Calculated properties

[optB88-vdW//rev-vdW-DF2] HCOOH* → HCOO* + H* on acac-precovered Mo(321) (1.8 acac/nm²), 1.67 nm² cell, acac: acetylacetonate (remark: the same calculation in rev-vdW-DF2 missed its lab check on clean surfaces' barriers; the layer has a lower arrangement that the search missed; any barrier to entering the layer is left out): energy of the transition state relative to the gas-phase reactant = -1.23 eV
[optB88-vdW//rev-vdW-DF2] reaction Ru(dmbd)(CO)3* → Ru(CO)3* + dmbd* on Ru(0001) precovered with 7.5 NH per nm², 1.59 nm² cell, dmbd: 2,3-dimethylbutadiene (remark: the same calculation in rev-vdW-DF2 missed its lab check on clean surfaces' barriers; the layer has a lower arrangement that the search missed; a lower path may have been missed; only an estimate, as no saddle converged): energy of the transition state relative to the gas-phase reactant = -1.66 eV
[optB88-vdW//rev-vdW-DF2] reaction Rh(MeCp)(chd)* → Rh(cyclo[CH2CHCHCHCHCH])(MeCp)* + H* on Rh(111) precovered with 7.6 O per nm², 1.57 nm² cell, chd: 1,3-cyclohexadiene (remark: the same calculation in rev-vdW-DF2 missed its lab check on clean surfaces' barriers; the layer has a lower arrangement that the search missed; the layer rearranges into a higher form than its reference, and a lower one may exist; the search may have missed a lower arrangement of the layer; any barrier to entering the layer is left out): energy of the transition state relative to the gas-phase reactant = -0.71 eV
[optB88-vdW//rev-vdW-DF2] the reaction Mo(N(CH3)2)4* → Mo(N(CH3)2)3* + N(CH3)2* on Si-terminated tetragonal MoSi2(112) precovered with 4.8 H per nm², 1.65 nm² cell (remark: the same calculation in rev-vdW-DF2 missed its lab check on clean surfaces' barriers; the saddle has no imaginary mode on a rigid slab; the surface itself rearranges; any barrier to entering the layer is left out): energy of the transition state relative to the gas-phase reactant = -2.78 eV
[optB88-vdW//rev-vdW-DF2] Co(CH2CHCH2)(CO)3* dissociation into Co(CO)3* and CH2CHCH2* on the Co/Si-terminated CoSi2(110) surface (remark: the same calculation in rev-vdW-DF2 missed its lab check; the path may rise further; only an estimate, as no saddle converged; further bonds break past the saddle): energy of the transition state relative to the gas-phase reactant = -0.58 eV
[RPBE//rev-vdW-DF2] reaction Ir(MeCp)(chd)* → Ir(MeCp)* + chd* on Ir(111) precovered with 1.2 (MeCp) per nm², 1.61 nm² cell, chd: 1,3-cyclohexadiene (remark: the path may rise further; any barrier to entering the layer is left out; only an estimate, as no saddle converged): energy of the transition state relative to the gas-phase reactant = 2.21 eV
[RPBE//rev-vdW-DF2] surface reaction SiCl4(a) → SiCl3(a) + Cl(a) on the Si termination of Mo3Si(110) in the presence of 8.9 preadsorbed Si atoms per nm², 1.35 nm² cell: energy of the transition state relative to the gas-phase reactant = 1.69 eV
[r2SCAN+rVV10//rev-vdW-DF2] SiH3N(CH3)2* → SiH2N(CH3)2* + H* on Si-terminated IrSi(011) (b < a < c) with 19.1 Ir nm⁻² preadsorbed, 1.57 nm² cell (remark: the same calculation in rev-vdW-DF2 missed its lab check on clean surfaces' barriers; the saddle is mainly another motion than the bond's breaking): energy of the transition state relative to the gas-phase reactant = -1.75 eV
[r2SCAN+rVV10//rev-vdW-DF2] reaction Ru(Me-amd)2(CO)2* → Ru(Me-amd)(CO)2* + Me-amd* on Al-terminated RuAl(100) precovered with 2.5 CH3 per nm², 1.61 nm² cell, Me-amd: N,N'-dimethylacetamidinate (remark: the same calculation in rev-vdW-DF2 missed its lab check on clean surfaces' barriers; the barrier may be far too high, as the path may not begin at the reactant's lowest pose; any barrier to entering the layer is left out; DFT didn't follow the whole path): energy of the transition state relative to the gas-phase reactant = -2.01 eV
[RPBE//rev-vdW-DF2] the reaction Ni(CH2CHCH2)(Cp)* → Ni(CH2CCH2)(Cp)* + H* on Si-terminated NiSi2(111) precovered with 5.2 I per nm², 1.15 nm² cell (remark: any barrier to entering the layer is left out): energy of the transition state relative to the gas-phase reactant = 1.80 eV
[r2SCAN+rVV10//rev-vdW-DF2] surface Al(C2H5)3 splitting into Al(C2H5)2 and C2H5, all adsorbed, on Al/Ir-terminated IrAl(110) precovered with 6.8 Cl per nm², 1.02 nm² cell (remark: the same calculation in rev-vdW-DF2 missed its lab check on clean surfaces' barriers; any barrier to entering the layer is left out; the saddle is mainly another motion than the bond's breaking): energy of the transition state relative to the gas-phase reactant = -1.04 eV
[RPBE//rev-vdW-DF2] the reaction Al(N(CH3)2)2(Cp)* → Al(N(CH3)2)(Cp)* + N(CH3)2* on Al-terminated Ni2Al3(10-11): energy of the transition state relative to the gas-phase reactant = -0.44 eV